Relaxed structures from a DFT study of these cases:
- N on O's site with added H near the interface of amorphous Al2O3 on bixbyite In2O3(001)
- N on O's site near the interface of amorphous Al2O3 on bixbyite In2O3(001)

They can include metastable forms and reference structures, such as a clean host or a free molecule. Learned potentials proposed many of the starting structures, and made any amorphous part.

A periodic cell (Al44HIn48NO137, charge +5, net moment 1 μB), relaxed in HSE06:
231
Lattice="10.1571 0 0 0 10.1571 0 0 0 26.5713" pbc="T T T"
O 1.587 1.09 0
O 6.47 3.913 0.266
O 2 4.552 0.311
O 3.902 9.469 0.277
In 2.709 7.808 0.749
In 0.019 5.011 0.787
In 7.54 7.724 1.043
In 0.186 9.78 0.987
In 7.916 2.646 1.078
In 5.247 5.359 1.142
In 5.316 0.538 1.15
In 2.698 2.742 1.19
O 9.325 1.19 2.068
O 0.967 6.381 2.085
O 6.286 9.073 2.083
O 3.925 6.79 2.175
O 1.69 9.08 2.328
O 8.806 4.108 2.426
O 9.008 8.622 2.418
O 3.71 1.254 2.525
O 4.189 4.075 2.497
O 6.716 6.308 2.462
O 6.552 1.684 2.608
O 1.529 3.459 2.795
In 2.494 5.303 2.973
In 7.82 0.064 3.242
In 0.404 7.736 3.534
In 5.479 7.758 3.533
In 9.978 2.632 3.567
In 4.992 2.531 3.656
In 2.617 0.049 3.842
In 7.841 5.242 3.897
O 4.003 8.722 4.705
O 8.715 1.237 4.806
O 1.292 1.526 4.751
O 1.881 6.096 4.845
O 9.152 6.751 4.781
O 6.77 9.195 4.818
O 6.27 3.703 4.875
O 6.385 6.498 5.135
O 1.22 8.957 5.121
O 9.156 3.992 5.206
O 4.072 1.455 5.294
In 0.033 0.345 6.084
In 7.788 2.629 6.13
In 0.173 5.5 6.142
In 2.666 7.644 6.076
In 7.782 7.784 6.132
In 5.222 9.943 6.147
In 2.471 2.384 6.238
In 5.529 5.063 6.268
O 6.362 1.331 7.149
O 1.395 3.931 7.177
O 4.059 6.093 7.193
O 9.142 9.063 7.154
O 1.467 1.049 7.506
O 8.732 6.318 7.52
O 3.605 9.017 7.45
O 9.031 1.723 7.635
O 6.867 4.151 7.562
O 1.313 6.751 7.569
O 6.372 8.72 7.57
O 3.911 2.927 8.001
In 7.747 0.099 8.392
In 2.552 5.299 8.523
In 9.913 7.737 8.726
In 0.424 2.628 8.777
In 6.019 2.706 8.789
In 4.866 7.829 8.761
N 3.553 1.972 8.867
In 2.48 10.086 8.945
In 7.831 5.303 9.149
O 6.423 6.875 9.829
O 9.114 3.66 9.892
O 3.63 6.476 9.941
O 1.282 8.647 9.874
O 8.738 9.195 9.908
O 6.806 1.218 9.988
O 4.158 2.193 10.028
O 1.683 4.102 10.005
O 4.035 9.322 10.239
O 1.294 1.318 10.312
O 9.203 6.45 10.341
O 6.425 4.117 10.35
In 5.289 5.769 11.308
In 7.739 7.837 11.32
In 0.096 10.009 11.318
In 5.194 0.499 11.425
In 7.84 2.734 11.387
In 0.127 4.936 11.363
In 2.672 7.88 11.353
In 2.495 2.644 11.506
H 4.944 3.484 11.456
O 4.329 3.948 12.044
O 6.271 9.128 12.259
O 9.203 1.411 12.394
O 1.202 6.512 12.401
O 6.379 1.851 12.619
O 6.819 6.408 12.624
O 9.069 8.828 12.631
O 1.699 9.277 12.596
O 8.776 4.165 12.683
O 4.012 6.851 12.685
O 3.618 1.36 12.8
O 1.366 3.773 12.805
In 7.661 0.159 13.495
In 2.625 5.426 13.544
In 0.339 7.853 13.841
In 4.93 2.7 14.01
In 9.983 2.784 14.011
In 5.51 7.74 14.021
In 7.879 5.34 14.219
In 2.517 0.124 14.319
O 3.781 4.25 14.736
O 8.932 7.003 14.898
O 7.005 8.94 14.886
O 4.166 9.114 14.933
O 1.091 1.561 15.109
O 6.724 3.573 15.106
O 5.878 1.213 15.171
O 8.695 1.168 15.193
O 6.088 6.104 15.267
O 0.996 9.143 15.28
O 9.345 4.202 15.393
O 2.271 6.361 15.376
Al 7.284 2.024 15.829
Al 8.037 8.104 15.983
Al 4.789 0.168 16.071
Al 10.133 0.249 16.112
O 3.382 1.247 16.192
Al 6.103 4.731 16.335
Al 3.155 4.893 16.337
O 1.641 3.929 16.44
Al 1.939 2.146 16.765
Al 0.059 4.741 16.82
Al 1.794 7.109 16.917
O 9.158 9.094 16.936
O 4.667 4.047 17.112
O 0.174 6.464 17.277
O 7.078 7.592 17.35
O 7.536 4.86 17.428
O 0.664 1.112 17.55
O 5.638 9.95 17.526
O 7.334 2.092 17.567
O 3.044 6.076 17.727
O 1.493 8.515 17.959
O 9.822 3.93 18.418
Al 7.541 6.309 18.431
Al 9.868 8.17 18.36
O 2.462 2.832 18.51
Al 8.057 3.443 18.503
Al 5.905 8.388 18.502
Al 4.188 3.228 18.622
Al 6.526 0.854 18.716
O 4.207 8.154 18.923
Al 0.773 0.738 19.301
O 6.033 6.515 19.281
Al 2.623 8.759 19.295
O 5.014 1.809 19.369
Al 3.799 6.381 19.387
O 8.839 6.99 19.446
Al 1.152 3.588 19.51
O 6.867 9.429 19.554
O 9.784 9.541 19.617
O 6.934 3.929 19.737
O 4.271 4.57 19.735
O 2.468 0.282 19.759
O 7.729 1.479 20.004
O 2.212 7.272 20.132
O 0.325 2.188 20.244
Al 5.948 5.284 20.625
Al 8.256 9.883 20.641
O 1.877 4.73 20.66
Al 3.961 1.025 20.772
Al 6.542 2.572 20.936
O 4.393 6.334 21.217
Al 8.532 6.84 21.253
Al 1.569 6.32 21.448
O 3.123 2.438 21.55
Al 3.674 4.226 21.536
O 5.576 1.223 21.726
Al 9.371 2.297 21.68
O 7.292 5.729 21.722
O 5.487 3.933 21.813
O 7.876 8.427 21.773
O 3.753 9.488 21.769
O 9.184 0.553 22.026
O 10.028 6.173 21.969
O 7.831 2.982 22.108
Al 4.009 7.73 22.209
O 0.266 3.399 22.636
O 2.378 7.285 22.753
O 1.497 0.962 22.983
Al 1.955 2.819 22.963
Al 6.937 4.235 23.074
O 2.876 4.453 23.139
Al 2.947 10.156 23.176
Al 6.919 8.348 23.297
Al 0.022 0.048 23.38
Al 9.973 4.988 23.373
Al 5.719 1.21 23.468
O 5.219 7.755 23.516
O 0.137 8.534 23.902
O 6.876 10.043 23.969
O 4.094 0.94 24.119
O 8.434 4.728 24.127
O 6.18 2.73 24.189
O 6.092 5.365 24.175
O 7.943 7.436 24.377
Al 1.756 7.641 24.438
O 0.895 5.822 24.551
O 2.521 9.295 24.607
O 9.504 0.995 24.784
O 1.754 3.02 24.759
Al 4.868 6.411 24.88
Al 2.448 4.782 25.065
Al 7.495 5.873 25.15
Al 7.92 0.333 25.336
Al 9.452 7.796 25.33
O 3.156 6.796 25.352
Al 0.478 2.161 25.574
Al 5.328 3.246 25.625
Al 3.216 0.458 25.698
O 4.228 4.643 25.668
O 6.068 6.745 26.272
O 0.873 8.047 26.286
O 8.608 9.131 26.285
O 6.968 1.138 26.514
O 4.223 1.99 26.455
O 9.608 3.175 26.526
O 8.778 6.356 26.451

A periodic cell (Al44In48O138), relaxed in r2SCAN:
230
Lattice="10.1571 0 0 0 10.1571 0 0 0 26.5713" pbc="T T T"
O 6.495 3.946 0.176
O 1.958 4.509 0.199
O 3.866 9.39 0.282
In 2.64 7.704 0.876
In 0.069 4.919 0.998
In 0.189 9.768 1.042
In 7.873 2.63 1.112
In 7.571 7.679 1.119
In 5.268 0.486 1.201
In 2.698 2.774 1.19
In 5.27 5.351 1.192
O 9.289 1.179 2.063
O 1.143 6.394 2.101
O 6.289 9.034 2.106
O 3.962 6.738 2.248
O 4.162 4.003 2.372
O 9.049 8.595 2.435
O 1.703 9.092 2.36
O 3.646 1.28 2.464
O 8.728 4.101 2.451
O 6.732 6.269 2.489
O 6.507 1.656 2.587
O 1.349 3.592 2.633
In 7.816 0.049 3.308
In 2.586 5.239 3.256
In 9.932 2.638 3.63
In 0.456 7.716 3.624
In 5.49 7.699 3.637
In 4.96 2.543 3.712
In 2.65 0.086 3.913
In 7.762 5.188 4.025
O 1.299 1.622 4.72
O 3.986 8.678 4.706
O 8.707 1.239 4.837
O 6.356 3.658 4.817
O 9.089 6.771 4.778
O 6.765 9.143 4.827
O 1.744 6.292 4.865
O 4.078 1.274 5.161
O 9.179 3.996 5.228
O 6.321 6.406 5.22
O 1.224 9.064 5.157
In 2.579 2.753 5.99
In 0.126 0.457 6.191
In 7.758 2.667 6.215
In 5.196 4.918 6.249
In 0.12 5.564 6.2
In 2.664 7.795 6.187
In 7.737 7.751 6.199
In 5.223 9.96 6.186
O 6.371 1.312 7.172
O 1.283 4.079 7.198
O 4.068 6.5 7.181
O 9.165 9.09 7.151
O 1.639 1.239 7.499
O 6.793 4.086 7.545
O 8.719 6.339 7.544
O 3.643 9.243 7.513
O 9.1 1.724 7.623
O 1.286 6.871 7.596
O 6.407 8.73 7.607
O 3.838 2.7 7.677
O 4.17 4.085 8.086
In 7.769 0.139 8.386
In 2.542 5.393 8.498
In 0.515 2.692 8.723
In 4.86 7.818 8.748
In 5.686 2.626 8.849
In 9.937 7.802 8.762
In 2.714 0.246 9.058
In 7.776 5.226 9.087
O 6.417 6.821 9.83
O 9.14 3.655 9.863
O 1.345 8.787 9.865
O 8.733 9.207 9.933
O 6.864 1.235 9.98
O 1.698 4.149 9.998
O 3.623 6.438 9.985
O 4.083 1.739 10.054
O 1.286 1.39 10.33
O 6.422 4.058 10.343
O 9.202 6.433 10.322
O 4.101 9.185 10.294
In 7.838 2.71 11.3
In 0.151 4.891 11.311
In 5.262 5.62 11.268
In 7.738 7.786 11.278
In 2.697 7.875 11.302
In 0.147 10.012 11.281
In 5.208 0.522 11.376
In 2.697 2.709 11.355
O 4.155 4.07 12.184
O 6.303 9.129 12.245
O 1.249 6.455 12.34
O 9.234 1.382 12.387
O 6.461 1.82 12.65
O 6.819 6.369 12.614
O 9.114 8.775 12.63
O 8.79 4.131 12.667
O 4.044 6.914 12.688
O 1.694 9.227 12.664
O 1.395 3.675 12.781
O 3.631 1.343 12.896
In 7.714 0.141 13.421
In 2.757 5.311 13.39
In 4.952 2.786 13.841
In 0.418 7.761 13.799
In 10.021 2.761 13.943
In 5.523 7.772 13.937
In 7.902 5.335 14.168
In 2.558 0.104 14.293
O 3.921 4.357 14.836
O 8.947 7.006 14.897
O 6.989 8.996 14.878
O 4.161 9.087 15.018
O 1.08 1.456 15.122
O 6.746 3.606 15.066
O 8.695 1.147 15.2
O 5.8 1.304 15.2
O 2.125 6.32 15.245
O 6.145 6.194 15.275
O 9.378 4.189 15.383
O 1.113 8.944 15.439
Al 7.27 2.033 15.778
Al 8 8.098 15.936
Al 4.771 0.212 16.075
Al 10.141 0.207 16.108
Al 6.005 4.749 16.226
O 3.345 1.215 16.338
Al 3.105 4.992 16.296
O 1.658 3.928 16.456
Al 1.726 7.371 16.656
Al 1.911 2.135 16.776
Al 0.099 4.809 16.764
O 9.132 9.081 16.92
O 4.646 4.103 17.16
O 0.193 6.538 17.251
O 7.047 7.646 17.346
O 7.464 4.891 17.367
O 7.344 2.102 17.545
O 5.647 9.989 17.521
O 0.603 1.121 17.557
O 3.046 6.262 17.591
O 1.446 8.584 17.987
Al 9.85 8.126 18.332
Al 8.022 3.516 18.41
O 9.795 3.989 18.38
Al 7.461 6.32 18.377
O 2.418 2.817 18.536
Al 5.87 8.436 18.469
Al 4.145 3.224 18.593
Al 6.539 0.872 18.698
O 4.189 8.224 18.95
O 5.944 6.5 19.225
Al 0.726 0.709 19.287
Al 3.799 6.417 19.294
Al 2.581 8.76 19.299
O 5.007 1.827 19.378
O 8.772 6.961 19.416
Al 1.089 3.587 19.481
O 6.83 9.427 19.563
O 9.733 9.508 19.625
O 6.908 3.923 19.698
O 4.199 4.581 19.708
O 2.424 0.283 19.78
O 7.704 1.454 20.025
O 2.185 7.25 20.104
O 0.265 2.175 20.209
O 1.814 4.715 20.638
Al 5.896 5.28 20.593
Al 8.216 9.86 20.652
Al 3.933 1.006 20.763
Al 6.492 2.564 20.903
O 4.376 6.346 21.19
Al 8.494 6.818 21.223
Al 1.544 6.311 21.436
O 3.089 2.423 21.524
Al 3.619 4.215 21.492
Al 9.304 2.278 21.637
O 5.548 1.206 21.723
O 7.248 5.715 21.681
O 5.436 3.923 21.773
O 7.846 8.398 21.779
O 3.731 9.473 21.757
O 9.99 6.161 21.937
O 9.14 0.539 22.029
O 7.777 2.979 22.081
Al 3.994 7.716 22.212
O 0.212 3.385 22.578
O 2.347 7.292 22.736
O 1.464 0.928 22.93
Al 1.897 2.796 22.919
Al 6.893 4.215 23.071
O 2.813 4.45 23.08
Al 2.915 10.133 23.17
Al 6.909 8.298 23.328
Al 10.143 0.034 23.388
Al 9.934 4.97 23.354
Al 5.704 1.171 23.469
O 5.197 7.746 23.518
O 0.092 8.52 23.905
O 6.875 10.011 23.97
O 4.079 0.897 24.104
O 8.402 4.684 24.112
O 6.085 5.375 24.141
O 6.144 2.717 24.153
O 7.931 7.371 24.396
O 0.867 5.82 24.484
Al 1.73 7.622 24.462
O 2.488 9.276 24.593
O 1.695 2.988 24.692
O 9.472 0.994 24.776
Al 4.838 6.351 24.904
Al 2.412 4.766 25.025
Al 7.475 5.8 25.213
O 3.128 6.754 25.328
Al 7.903 0.308 25.365
Al 9.433 7.747 25.364
Al 0.45 2.159 25.596
Al 5.305 3.199 25.623
O 4.204 4.588 25.572
Al 3.196 0.409 25.722
O 6.048 6.707 26.274
O 0.867 8.012 26.267
O 8.592 9.104 26.292
O 4.207 1.946 26.418
O 1.566 1.064 26.541
O 6.908 1.141 26.483
O 9.57 3.165 26.535
O 8.786 6.303 26.488
